Relaxed structures from a DFT study of N on O's site next to interstitial Li in ZnO (P63mc)

They can include metastable forms and reference structures, such as a clean host or a free molecule. Learned potentials proposed many of the starting structures, and made any amorphous part.

A periodic cell (LiNO149Zn150, charge +1, net moment 1 μB), relaxed in HSE06:
301
Lattice="16.2469 0 0 -8.1234 14.0702 0 0 0 15.663" pbc="T T T"
Zn 6.495 1.874 0.016
Zn 9.753 1.868 0.013
Zn 4.867 4.694 0.002
Zn 8.119 4.699 0.013
Zn 0 13.124 0.002
O -0.001 1.878 1.969
O 3.237 1.881 1.973
O 6.494 1.874 2.015
O 9.758 1.884 2.033
O 13.009 1.88 1.973
O -1.616 4.695 1.973
O 1.627 4.692 1.976
O 4.879 4.69 1.993
O 8.135 4.695 2.033
O 11.388 4.699 1.992
O -3.241 7.509 1.973
O 0.002 7.506 1.974
O 3.248 7.504 1.979
O 6.487 7.512 1.972
O 9.757 7.512 1.973
O -4.873 10.317 1.969
O -1.622 10.319 1.976
O 1.624 10.317 1.979
O 4.871 10.317 1.97
O 8.122 10.318 1.971
O -6.5 13.132 1.971
O -3.252 13.12 1.973
O 0.002 13.137 1.993
O 3.25 13.119 1.972
O 6.498 13.132 1.971
Zn 9.776 3.768 2.527
Zn 1.616 0.935 2.596
Zn 4.843 0.92 2.567
Zn 8.117 0.929 2.622
Zn 11.412 0.913 2.578
Zn 14.633 0.934 2.598
Zn 0.005 3.752 2.598
Zn 3.244 3.754 2.602
Zn 6.487 3.752 2.622
Zn 13.024 3.75 2.602
Zn -1.619 6.57 2.599
Zn 1.623 6.568 2.599
Zn 4.868 6.572 2.605
Zn 8.121 6.613 2.578
Zn 11.384 6.59 2.602
Zn -3.247 9.385 2.598
Zn 0 9.378 2.599
Zn 3.249 9.38 2.599
Zn 6.495 9.39 2.597
Zn 9.749 9.392 2.598
Zn -4.882 12.188 2.596
Zn -1.626 12.189 2.602
Zn 1.626 12.187 2.605
Zn 4.88 12.187 2.597
Zn 8.122 12.194 2.595
O 1.61 0.933 4.583
O 4.807 0.9 4.563
O 8.107 0.938 4.628
O 11.441 0.873 4.569
O 14.631 0.933 4.584
O 3.246 3.75 4.59
O 6.49 3.738 4.628
O 0.003 3.75 4.585
O 13.015 3.751 4.586
O -1.622 6.568 4.585
O 1.622 6.565 4.586
O 4.869 6.564 4.594
O 11.38 6.582 4.586
O 8.101 6.658 4.568
O -3.25 9.384 4.585
O -0.002 9.379 4.586
O 3.247 9.379 4.587
O 6.492 9.397 4.583
O 9.748 9.391 4.584
O -4.886 12.185 4.583
O -1.629 12.193 4.59
O 1.62 12.191 4.594
O 4.885 12.18 4.583
O 8.122 12.194 4.581
N 9.692 3.72 4.718
Zn 6.392 1.815 5.11
Zn 9.85 1.796 5.098
Zn 8.105 4.819 5.098
Zn -0.003 1.878 5.214
Zn 3.212 1.879 5.213
Zn 13.025 1.879 5.212
Zn -1.613 4.697 5.21
Zn 1.62 4.694 5.21
Zn 4.855 4.694 5.223
Zn 11.373 4.691 5.161
Zn -3.238 7.511 5.21
Zn 0.001 7.505 5.212
Zn 3.239 7.505 5.211
Zn 6.462 7.542 5.222
Zn 9.764 7.526 5.212
Zn -4.874 10.315 5.214
Zn -1.624 10.312 5.21
Zn 1.621 10.309 5.211
Zn 4.868 10.315 5.218
Zn 8.121 10.322 5.209
Zn -6.505 13.129 5.208
Zn -3.266 13.099 5.213
Zn -0.006 13.114 5.223
Zn 3.263 13.082 5.222
Zn 6.501 13.129 5.209
Li 8.142 2.825 6.441
O -0.002 1.873 7.201
O 3.27 1.878 7.199
O 6.583 1.925 7.155
O 9.666 1.912 7.174
O 12.973 1.877 7.197
O 8.113 4.602 7.174
O -1.621 4.692 7.196
O 1.617 4.691 7.197
O 4.843 4.705 7.211
O 11.393 4.702 7.169
O -3.246 7.507 7.196
O -0.001 7.504 7.197
O 3.242 7.507 7.198
O 6.501 7.487 7.206
O 9.736 7.483 7.197
O -4.878 10.319 7.201
O -1.628 10.311 7.197
O 1.624 10.311 7.198
O 4.874 10.318 7.204
O 8.122 10.314 7.195
O -6.497 13.134 7.194
O -3.237 13.149 7.199
O -0.003 13.099 7.211
O 3.235 13.143 7.206
O 6.494 13.133 7.195
Zn 1.63 0.937 7.821
Zn 14.613 0.938 7.82
Zn 4.907 0.958 7.807
Zn 11.339 0.953 7.811
Zn -0.002 3.749 7.824
Zn 3.222 3.752 7.835
Zn 13.014 3.754 7.819
Zn 8.119 6.53 7.811
Zn -1.623 6.568 7.824
Zn 1.619 6.567 7.826
Zn 4.857 6.586 7.838
Zn 11.382 6.58 7.819
Zn -3.253 9.38 7.824
Zn -0.002 9.375 7.826
Zn 3.249 9.38 7.827
Zn 6.501 9.376 7.826
Zn 9.743 9.373 7.82
Zn -4.872 12.2 7.821
Zn -1.639 12.171 7.835
Zn 1.633 12.17 7.838
Zn 4.872 12.198 7.826
Zn 8.122 12.194 7.816
Zn 8.12 0.832 7.914
Zn 6.405 3.803 7.914
Zn 9.841 3.806 7.91
O 1.63 0.94 9.804
O 4.893 0.949 9.79
O 11.353 0.948 9.795
O 14.615 0.941 9.804
O -0.002 3.751 9.808
O 3.25 3.752 9.817
O 12.99 3.754 9.805
O 8.122 6.544 9.795
O -1.627 6.565 9.809
O 1.624 6.565 9.81
O 4.873 6.564 9.819
O 11.37 6.56 9.805
O -3.252 9.38 9.808
O -0.002 9.381 9.81
O 3.248 9.38 9.81
O 6.499 9.374 9.809
O 9.746 9.373 9.804
O -4.87 12.198 9.804
O -1.625 12.195 9.817
O 1.622 12.195 9.819
O 4.869 12.198 9.809
O 8.123 12.194 9.801
O 8.121 0.931 9.857
O 6.492 3.754 9.857
O 9.754 3.756 9.851
Zn -0.001 1.873 10.427
Zn 3.255 1.872 10.433
Zn 12.99 1.875 10.429
Zn -1.624 4.689 10.432
Zn 1.619 4.691 10.438
Zn -3.25 7.505 10.432
Zn -0.002 7.504 10.434
Zn 3.244 7.507 10.44
Zn 6.503 7.501 10.435
Zn 9.743 7.499 10.429
Zn -4.877 10.319 10.427
Zn -1.628 10.313 10.438
Zn 1.624 10.313 10.44
Zn 4.874 10.319 10.431
Zn 8.123 10.319 10.428
Zn -6.5 13.132 10.427
Zn -3.251 13.139 10.433
Zn 3.248 13.138 10.435
Zn 6.499 13.132 10.428
Zn 6.494 1.873 10.48
Zn 9.751 1.874 10.478
Zn 4.852 4.701 10.471
Zn 8.123 4.694 10.478
Zn 11.392 4.701 10.471
Zn -0.002 13.108 10.471
O 0 1.876 12.412
O 3.255 1.874 12.418
O 12.991 1.875 12.417
O -1.626 4.689 12.417
O 1.626 4.69 12.421
O 4.876 4.689 12.446
O 11.371 4.689 12.447
O -3.251 7.504 12.417
O 0 7.504 12.418
O 3.25 7.504 12.423
O 6.503 7.5 12.421
O 9.744 7.5 12.417
O -4.875 10.318 12.412
O -1.625 10.32 12.421
O 1.624 10.319 12.423
O 4.873 10.318 12.415
O 8.123 10.318 12.412
O -6.499 13.132 12.411
O -3.248 13.138 12.418
O 0 13.135 12.446
O 3.247 13.139 12.421
O 6.499 13.132 12.412
O 6.501 1.877 12.455
O 9.746 1.88 12.455
O 8.126 4.687 12.455
Zn 1.623 0.936 13.035
Zn 14.623 0.937 13.034
Zn 13.006 3.748 13.049
Zn 0 3.751 13.04
Zn -1.624 6.567 13.04
Zn 1.623 6.566 13.045
Zn 11.373 6.575 13.049
Zn -3.251 9.381 13.04
Zn -0.001 9.379 13.045
Zn 3.25 9.381 13.044
Zn 6.499 9.382 13.036
Zn 9.747 9.382 13.034
Zn -4.876 12.194 13.035
Zn 4.876 12.194 13.036
Zn 8.123 12.194 13.037
Zn 4.869 0.935 13.063
Zn 8.123 0.935 13.078
Zn 11.378 0.936 13.062
Zn 3.243 3.749 13.051
Zn 6.496 3.754 13.078
Zn 9.751 3.754 13.084
Zn 4.873 6.572 13.052
Zn 8.124 6.572 13.062
Zn -1.631 12.191 13.051
Zn 1.629 12.19 13.052
O 1.624 0.937 15.021
O 4.875 0.939 15.049
O 14.624 0.937 15.021
O 0.003 3.751 15.025
O 3.251 3.753 15.036
O 13.003 3.753 15.035
O -1.623 6.567 15.025
O 1.625 6.566 15.03
O 4.872 6.566 15.037
O 11.376 6.571 15.035
O -3.249 9.383 15.025
O 0 9.381 15.03
O 3.249 9.38 15.029
O 6.499 9.382 15.022
O 9.748 9.383 15.021
O -4.876 12.194 15.021
O -1.623 12.195 15.036
O 1.623 12.194 15.037
O 4.876 12.194 15.022
O 8.123 12.195 15.023
O 8.126 0.942 15.067
O 11.372 0.939 15.051
O 6.503 3.753 15.067
O 9.75 3.753 15.08
O 8.124 6.565 15.051
Zn 0.001 1.875 15.646
Zn 3.239 1.877 15.65
Zn 13.01 1.876 15.649
Zn 6.49 7.514 15.649
Zn 9.754 7.515 15.649
Zn -4.874 10.32 15.646
Zn 4.874 10.318 15.647
Zn 8.123 10.32 15.646
Zn -6.5 13.132 15.646
Zn -3.254 13.123 15.65
Zn 3.253 13.121 15.649
Zn 6.5 13.131 15.646
Zn -1.615 4.694 15.65
Zn 1.623 4.692 15.653
Zn 11.393 4.702 15.651
Zn -3.241 7.511 15.65
Zn 0.001 7.505 15.651
Zn 3.246 7.506 15.655
Zn -1.624 10.316 15.653
Zn 1.625 10.314 15.655

A periodic cell (LiNO149Zn150), relaxed in HSE06:
301
Lattice="16.2469 0 0 -8.1234 14.0702 0 0 0 15.663" pbc="T T T"
Zn 6.522 1.88 0.006
Zn 12.974 1.88 0.006
Zn -0.016 7.529 0.002
Zn 3.264 7.529 0.002
Zn -0.031 1.741 0.073
Zn 3.279 1.741 0.073
Zn 1.624 4.811 0.082
O -0.029 1.878 2.045
O 3.277 1.878 2.045
O 6.508 1.878 1.991
O 9.748 1.878 1.984
O 12.987 1.878 1.991
O -1.614 4.686 1.965
O 1.624 4.706 2.026
O 4.862 4.686 1.965
O 8.12 4.689 1.981
O 11.376 4.689 1.981
O -3.246 7.498 1.981
O 0 7.507 1.986
O 3.249 7.506 1.987
O 6.494 7.498 1.981
O 9.748 7.499 1.978
O -4.872 10.31 1.983
O -1.624 10.316 1.981
O 1.624 10.317 1.983
O 4.872 10.316 1.981
O 8.121 10.31 1.983
O -6.499 13.124 1.989
O -3.246 13.129 1.983
O 0.001 13.132 1.982
O 3.248 13.132 1.982
O 6.494 13.129 1.983
Zn 1.624 0.929 2.603
Zn 4.899 0.924 2.631
Zn 8.129 0.936 2.611
Zn 11.366 0.936 2.611
Zn 14.596 0.924 2.631
Zn -0.006 3.751 2.632
Zn 3.254 3.751 2.632
Zn 6.491 3.756 2.603
Zn 9.748 3.754 2.603
Zn 13.004 3.756 2.603
Zn -1.624 6.56 2.604
Zn 1.624 6.593 2.639
Zn 4.872 6.56 2.604
Zn 8.123 6.566 2.603
Zn 11.372 6.566 2.603
Zn -3.249 9.377 2.602
Zn -0.002 9.385 2.61
Zn 3.25 9.385 2.61
Zn 6.497 9.377 2.602
Zn 9.748 9.377 2.601
Zn -4.88 12.192 2.595
Zn -1.623 12.191 2.605
Zn 1.624 12.194 2.607
Zn 4.872 12.191 2.605
Zn 8.128 12.192 2.595
O 1.624 0.938 4.599
O 4.883 0.934 4.612
O 8.126 0.937 4.596
O 11.37 0.937 4.596
O 14.613 0.934 4.612
O -0.001 3.758 4.614
O 3.249 3.758 4.614
O 6.496 3.755 4.591
O 9.748 3.752 4.59
O 13 3.755 4.591
O -1.624 6.564 4.591
O 1.624 6.572 4.614
O 4.872 6.564 4.592
O 8.123 6.566 4.589
O 11.372 6.566 4.589
O -3.246 9.378 4.589
O 0 9.38 4.595
O 3.248 9.38 4.595
O 6.495 9.378 4.589
O 9.748 9.376 4.587
O -4.871 12.191 4.589
O -1.621 12.192 4.591
O 1.624 12.193 4.593
O 4.869 12.192 4.591
O 8.119 12.191 4.588
Zn -0.002 1.873 5.215
Zn 3.25 1.873 5.215
Zn 6.505 1.879 5.221
Zn 9.748 1.877 5.219
Zn 12.991 1.879 5.221
Zn -1.628 4.692 5.228
Zn 1.624 4.693 5.234
Zn 4.877 4.692 5.228
Zn 8.124 4.691 5.212
Zn 11.372 4.691 5.212
Zn -3.251 7.504 5.212
Zn -0.006 7.508 5.225
Zn 3.254 7.508 5.225
Zn 6.499 7.504 5.212
Zn 9.748 7.503 5.213
Zn -4.874 10.315 5.206
Zn -1.626 10.318 5.217
Zn 1.624 10.319 5.22
Zn 4.874 10.318 5.217
Zn 8.123 10.315 5.206
Zn -6.499 13.128 5.204
Zn -3.248 13.124 5.216
Zn 0 13.131 5.219
Zn 3.249 13.131 5.219
Zn 6.497 13.124 5.216
O -0.003 1.879 7.205
O 3.251 1.879 7.205
O 6.502 1.876 7.205
O 9.748 1.876 7.205
O 12.993 1.876 7.205
O -1.628 4.693 7.213
O 1.624 4.692 7.219
O 4.876 4.693 7.214
O 8.125 4.692 7.198
O 11.37 4.692 7.198
O -3.252 7.505 7.198
O 0 7.507 7.21
O 3.248 7.507 7.21
O 6.5 7.505 7.198
O 9.748 7.503 7.199
O -4.874 10.314 7.193
O -1.624 10.319 7.203
O 1.624 10.319 7.206
O 4.873 10.319 7.203
O 8.123 10.314 7.193
O -6.499 13.129 7.194
O -3.246 13.131 7.201
O 0 13.132 7.205
O 3.248 13.132 7.205
O 6.494 13.131 7.201
Zn 1.624 0.936 7.813
Zn 4.875 0.936 7.823
Zn 8.124 0.937 7.83
Zn 11.371 0.937 7.83
Zn 14.62 0.936 7.823
Zn -0.002 3.751 7.831
Zn 3.251 3.751 7.831
Zn 6.505 3.75 7.823
Zn 9.748 3.753 7.824
Zn 12.99 3.75 7.823
Zn -1.628 6.573 7.824
Zn 1.624 6.569 7.836
Zn 4.876 6.573 7.824
Zn 8.124 6.567 7.823
Zn 11.372 6.567 7.823
Zn -3.251 9.382 7.823
Zn -0.001 9.384 7.831
Zn 3.249 9.384 7.831
Zn 6.5 9.382 7.823
Zn 9.748 9.381 7.82
Zn -4.872 12.19 7.81
Zn -1.625 12.194 7.83
Zn 1.624 12.195 7.829
Zn 4.873 12.194 7.83
Zn 8.12 12.19 7.81
O 1.624 0.934 9.799
O 4.873 0.938 9.809
O 8.123 0.938 9.816
O 11.372 0.938 9.816
O 14.622 0.938 9.809
O 6.509 3.748 9.808
O 12.986 3.748 9.808
O -0.006 3.76 9.823
O 3.255 3.76 9.823
O 9.748 3.751 9.81
O -1.628 6.579 9.809
O 1.624 6.565 9.825
O 4.876 6.579 9.809
O 8.123 6.567 9.81
O 11.372 6.567 9.81
O -3.249 9.383 9.808
O 0 9.383 9.817
O 3.249 9.383 9.817
O 6.498 9.383 9.808
O 9.748 9.381 9.806
O -4.864 12.188 9.793
O -1.625 12.196 9.816
O 1.624 12.196 9.815
O 4.874 12.196 9.816
O 8.112 12.188 9.793
Zn 0.003 1.87 10.431
Zn 3.245 1.87 10.431
Zn 6.495 1.873 10.438
Zn 9.748 1.876 10.438
Zn 13 1.873 10.438
Zn -1.646 4.702 10.403
Zn 1.624 4.688 10.44
Zn 4.894 4.702 10.403
Zn 8.128 4.692 10.435
Zn 11.367 4.692 10.435
Zn -3.256 7.511 10.436
Zn -0.002 7.508 10.439
Zn 3.25 7.508 10.439
Zn 6.504 7.511 10.436
Zn 9.748 7.508 10.433
Zn -4.875 10.32 10.433
Zn -1.628 10.321 10.438
Zn 1.624 10.322 10.439
Zn 4.877 10.321 10.438
Zn 8.123 10.32 10.433
Zn -6.499 13.116 10.391
Zn -3.254 13.133 10.439
Zn -0.001 13.133 10.439
Zn 3.249 13.133 10.439
Zn 6.502 13.133 10.439
O 0.008 1.897 12.41
O 3.24 1.897 12.41
O 6.493 1.877 12.425
O 9.748 1.876 12.424
O 13.003 1.877 12.425
O -1.681 4.725 12.396
O 1.624 4.665 12.446
O 4.929 4.725 12.396
O 8.133 4.694 12.421
O 11.362 4.694 12.421
O -3.258 7.513 12.421
O 0.001 7.501 12.427
O 3.247 7.501 12.427
O 6.506 7.513 12.421
O 9.748 7.505 12.418
O -4.873 10.311 12.417
O -1.626 10.32 12.424
O 1.624 10.32 12.424
O 4.875 10.32 12.424
O 8.121 10.311 12.417
O -6.499 13.069 12.362
O -3.257 13.139 12.425
O -0.002 13.133 12.424
O 3.25 13.133 12.424
O 6.506 13.139 12.425
Zn 8.12 0.937 13.047
Zn 11.375 0.937 13.047
Zn 6.525 3.747 13.049
Zn 12.971 3.747 13.049
Zn -0.095 3.791 12.955
Zn 3.344 3.791 12.956
Zn 1.624 6.56 13.05
Zn 8.126 6.57 13.046
Zn 11.369 6.57 13.046
Zn -0.001 9.385 13.046
Zn 3.249 9.385 13.046
Zn 9.748 9.381 13.045
Zn -1.631 12.2 13.046
Zn 1.624 12.197 13.049
Zn 4.879 12.2 13.046
Zn 1.624 0.819 13.056
Zn 4.855 0.947 13.059
Zn 14.641 0.947 13.059
Zn 9.748 3.749 13.052
Zn -1.637 6.592 13.051
Zn 4.885 6.592 13.051
Zn -3.252 9.387 13.053
Zn 6.501 9.387 13.053
Zn -4.874 12.183 13.056
Zn 8.123 12.183 13.056
Li 1.624 2.834 14.393
O 4.928 0.927 15.042
O 8.134 0.939 15.032
O 11.361 0.939 15.032
O 14.567 0.927 15.042
N 1.624 1.013 15.008
O 0.069 3.748 14.992
O 3.179 3.748 14.992
O 6.483 3.756 15.034
O 9.748 3.756 15.038
O 13.012 3.756 15.034
O -1.616 6.554 15.035
O 1.624 6.616 15.036
O 4.864 6.554 15.035
O 8.12 6.562 15.032
O 11.375 6.562 15.032
O -3.249 9.371 15.038
O -0.003 9.391 15.032
O 3.251 9.391 15.032
O 6.497 9.371 15.038
O 9.748 9.37 15.03
O -4.875 12.18 15.036
O -1.62 12.191 15.032
O 1.624 12.197 15.035
O 4.869 12.191 15.032
O 8.123 12.18 15.036
Zn -1.585 4.665 15.64
Zn 4.833 4.665 15.64
Zn -6.499 13.233 15.624
Zn 9.748 1.879 15.661
Zn 8.115 4.69 15.659
Zn 11.38 4.69 15.659
Zn -3.247 7.495 15.659
Zn 6.495 7.495 15.659
Zn 9.748 7.499 15.655
Zn -4.881 10.318 15.659
Zn -1.632 10.321 15.658
Zn 1.624 10.325 15.659
Zn 4.88 10.321 15.658
Zn 8.129 10.318 15.659
Zn -3.254 13.116 15.655
Zn -0.002 13.134 15.657
Zn 3.25 13.134 15.657
Zn 6.502 13.116 15.655

A periodic cell (LiNO149Zn150, charge +1, net moment 1 μB), relaxed in DD-r2SCAN (23.1% exact exchange):
301
Lattice="16.1289 0 0 -8.0644 13.968 0 0 0 15.5288" pbc="T T T"
Zn 6.448 1.861 0.027
Zn 9.683 1.856 0.026
Zn 4.833 4.661 0.009
Zn 8.061 4.665 0.026
Zn 0.001 13.03 0.009
O 0 1.865 1.957
O 3.213 1.868 1.962
O 6.448 1.861 2.011
O 9.689 1.873 2.029
O 12.916 1.867 1.961
O -1.601 4.663 1.961
O 1.617 4.659 1.965
O 4.847 4.656 1.985
O 8.079 4.661 2.029
O 11.311 4.668 1.981
O -3.214 7.457 1.961
O 0.004 7.452 1.962
O 3.225 7.45 1.968
O 6.44 7.458 1.961
O 9.688 7.459 1.961
O -4.836 10.242 1.957
O -1.609 10.246 1.965
O 1.613 10.243 1.968
O 4.836 10.242 1.958
O 8.064 10.243 1.959
O -6.452 13.037 1.959
O -3.228 13.023 1.962
O 0.004 13.044 1.985
O 3.227 13.023 1.961
O 6.451 13.037 1.959
Zn 4.806 0.913 2.548
Zn 9.713 3.746 2.52
Zn 1.604 0.928 2.578
Zn 8.061 0.924 2.61
Zn 11.331 0.906 2.559
Zn 14.528 0.927 2.579
Zn 0.007 3.724 2.579
Zn 3.222 3.727 2.584
Zn 6.443 3.726 2.61
Zn 12.933 3.724 2.581
Zn -1.605 6.523 2.579
Zn 1.612 6.52 2.58
Zn 4.833 6.525 2.587
Zn 11.304 6.546 2.581
Zn 8.063 6.567 2.559
Zn -3.223 9.319 2.579
Zn 0.001 9.311 2.58
Zn 3.226 9.313 2.581
Zn 6.448 9.322 2.578
Zn 9.679 9.325 2.579
Zn -4.846 12.1 2.578
Zn -1.613 12.102 2.584
Zn 1.615 12.099 2.587
Zn 4.846 12.098 2.578
Zn 8.064 12.106 2.576
O 1.597 0.926 4.549
O 4.765 0.889 4.528
O 11.365 0.862 4.534
O 14.526 0.926 4.55
O 8.042 6.618 4.534
O 6.444 9.331 4.549
O 9.678 9.324 4.55
O -4.852 12.095 4.549
O 4.851 12.091 4.549
O 8.063 12.105 4.547
O 8.048 0.936 4.602
O 0.003 3.723 4.551
O 3.223 3.722 4.558
O 6.446 3.709 4.602
O 12.921 3.723 4.551
O -1.61 6.52 4.551
O 1.611 6.518 4.552
O 4.834 6.515 4.561
O 11.297 6.536 4.551
O -3.226 9.317 4.551
O -0.002 9.311 4.552
O 3.224 9.311 4.554
O -1.617 12.106 4.558
O 1.608 12.104 4.561
N 9.612 3.688 4.688
Zn 6.337 1.797 5.071
Zn 9.786 1.772 5.066
Zn 11.295 4.659 5.115
Zn 8.04 4.796 5.066
Zn -0.003 1.865 5.174
Zn 3.185 1.865 5.173
Zn 12.933 1.865 5.172
Zn -1.601 4.663 5.169
Zn 1.609 4.66 5.169
Zn 4.821 4.66 5.185
Zn -3.214 7.457 5.169
Zn 0.001 7.451 5.17
Zn 3.216 7.451 5.171
Zn 6.413 7.491 5.183
Zn 9.694 7.475 5.172
Zn -4.838 10.24 5.174
Zn -1.612 10.238 5.169
Zn 1.609 10.235 5.171
Zn 4.833 10.24 5.178
Zn 8.063 10.248 5.168
Zn -6.458 13.033 5.167
Zn -3.244 13.001 5.173
Zn -0.006 13.02 5.185
Zn 3.242 12.983 5.183
Zn 6.454 13.033 5.168
Li 8.082 2.804 6.357
O -0.002 1.859 7.145
O 3.247 1.865 7.143
O 6.534 1.91 7.098
O 9.596 1.896 7.118
O 12.877 1.863 7.142
O 8.052 4.569 7.118
O -1.611 4.657 7.14
O 1.604 4.657 7.141
O 11.305 4.665 7.106
O -0.002 7.449 7.141
O 9.665 7.427 7.142
O -3.224 7.451 7.14
O 3.219 7.453 7.142
O -4.843 10.244 7.145
O -1.617 10.236 7.141
O 1.612 10.236 7.142
O 4.839 10.244 7.149
O 8.063 10.239 7.14
O -6.449 13.039 7.138
O 6.446 13.038 7.14
O -3.214 13.055 7.143
O 4.808 4.67 7.157
O 6.453 7.432 7.151
O -0.003 13.004 7.157
O 3.211 13.048 7.151
Zn 11.254 0.947 7.749
Zn 4.875 0.952 7.744
Zn 8.059 6.48 7.749
Zn 1.619 0.931 7.757
Zn 14.506 0.931 7.757
Zn -0.004 3.722 7.761
Zn 3.198 3.724 7.773
Zn 12.915 3.728 7.754
Zn 9.763 3.775 7.844
Zn -1.611 6.52 7.761
Zn 1.607 6.519 7.762
Zn 4.822 6.537 7.776
Zn 11.298 6.528 7.754
Zn -3.23 9.311 7.761
Zn -0.002 9.308 7.762
Zn 3.225 9.312 7.764
Zn 6.454 9.308 7.763
Zn 9.672 9.304 7.757
Zn -4.836 12.112 7.757
Zn -1.628 12.083 7.773
Zn 1.62 12.082 7.776
Zn 4.836 12.11 7.763
Zn 8.063 12.105 7.752
Zn 8.059 0.831 7.851
Zn 6.362 3.771 7.851
O 1.619 0.933 9.726
O 4.859 0.943 9.713
O 11.269 0.942 9.718
O 14.508 0.934 9.726
O -0.002 3.724 9.729
O 3.227 3.724 9.74
O 12.894 3.727 9.725
O -1.616 6.517 9.73
O 1.613 6.517 9.731
O 4.838 6.516 9.742
O 8.063 6.495 9.718
O 11.287 6.51 9.725
O -3.228 9.311 9.729
O -0.001 9.313 9.731
O 3.225 9.312 9.732
O 6.452 9.306 9.731
O 9.676 9.304 9.726
O -4.834 12.11 9.726
O -1.613 12.107 9.74
O 1.61 12.107 9.742
O 4.833 12.11 9.731
O 8.064 12.106 9.722
O 8.062 0.926 9.781
O 6.445 3.726 9.781
O 9.682 3.728 9.773
Zn -0.001 1.859 10.341
Zn 3.232 1.858 10.348
Zn 12.895 1.861 10.344
Zn -1.614 4.655 10.345
Zn -3.228 7.45 10.345
Zn -0.002 7.449 10.347
Zn 9.672 7.444 10.344
Zn -4.842 10.245 10.341
Zn 4.839 10.244 10.345
Zn 8.065 10.244 10.341
Zn -6.453 13.036 10.341
Zn -3.227 13.045 10.348
Zn 6.452 13.037 10.341
Zn 6.447 1.86 10.4
Zn 9.678 1.861 10.396
Zn 1.607 4.656 10.352
Zn 4.818 4.666 10.387
Zn 8.064 4.658 10.396
Zn 11.307 4.666 10.387
Zn 6.457 7.445 10.351
Zn 3.221 7.452 10.354
Zn -1.616 10.239 10.352
Zn 1.612 10.239 10.354
Zn -0.002 13.015 10.387
Zn 3.224 13.044 10.351
O 0 1.863 12.311
O 3.232 1.861 12.319
O 12.897 1.862 12.316
O -1.614 4.655 12.315
O 1.615 4.656 12.32
O 4.842 4.655 12.348
O 11.288 4.655 12.349
O -3.228 7.449 12.315
O 3.227 7.449 12.322
O 6.456 7.445 12.322
O 9.673 7.445 12.316
O 0 7.45 12.317
O -4.839 10.244 12.311
O -1.613 10.246 12.32
O 1.613 10.245 12.322
O 4.838 10.243 12.315
O 8.064 10.244 12.311
O -6.452 13.037 12.31
O -3.224 13.044 12.319
O 0 13.041 12.348
O 3.224 13.044 12.322
O 6.452 13.037 12.311
O 6.454 1.864 12.359
O 9.675 1.867 12.358
O 8.067 4.653 12.358
Zn 1.612 0.93 12.926
Zn 14.517 0.93 12.925
Zn 0 3.724 12.93
Zn 3.221 3.722 12.944
Zn 12.911 3.721 12.941
Zn -1.612 6.519 12.93
Zn 1.612 6.519 12.937
Zn 4.838 6.525 12.945
Zn 11.291 6.528 12.941
Zn -3.227 9.313 12.93
Zn 0 9.311 12.937
Zn 3.226 9.313 12.936
Zn 6.452 9.314 12.927
Zn 9.677 9.314 12.925
Zn -4.841 12.106 12.926
Zn -1.619 12.103 12.944
Zn 1.617 12.102 12.945
Zn 4.841 12.106 12.927
Zn 8.065 12.106 12.928
Zn 4.834 0.929 12.959
Zn 8.065 0.929 12.976
Zn 11.295 0.93 12.957
Zn 6.449 3.727 12.976
Zn 9.68 3.727 12.983
Zn 8.065 6.524 12.957
O 1.612 0.93 14.897
O 4.841 0.933 14.93
O 8.068 0.937 14.95
O 11.289 0.933 14.931
O 14.518 0.93 14.897
O 0.004 3.724 14.901
O 3.229 3.727 14.914
O 6.458 3.726 14.95
O 12.91 3.726 14.912
O -1.611 6.52 14.901
O 1.614 6.519 14.907
O 4.837 6.518 14.915
O 8.066 6.517 14.931
O 11.295 6.524 14.912
O -3.224 9.316 14.901
O 0.001 9.313 14.907
O 3.226 9.312 14.906
O 6.453 9.315 14.898
O 9.677 9.315 14.897
O -4.84 12.106 14.897
O -1.61 12.108 14.914
O 1.611 12.106 14.915
O 4.841 12.106 14.898
O 8.065 12.106 14.899
O 9.681 3.727 14.963
Zn 0.001 1.862 15.515
Zn 3.215 1.864 15.52
Zn 12.917 1.863 15.519
Zn -1.601 4.661 15.519
Zn 1.612 4.658 15.522
Zn 11.312 4.669 15.522
Zn -3.216 7.458 15.519
Zn 0.002 7.451 15.52
Zn 3.223 7.452 15.525
Zn 6.444 7.46 15.519
Zn 9.684 7.462 15.519
Zn -4.839 10.245 15.515
Zn -1.612 10.242 15.522
Zn 1.613 10.24 15.525
Zn 4.839 10.244 15.516
Zn 8.065 10.246 15.515
Zn -6.453 13.037 15.515
Zn -3.23 13.028 15.52
Zn 3.23 13.025 15.519
Zn 6.454 13.036 15.515
